Computed values

r²SCAN gives the (001) surface of MgGa$_{2}$GeN$_{4}$ in I-42m (a half layer of Ga termination above 2 N) a specific surface energy of 3.05 J m-2.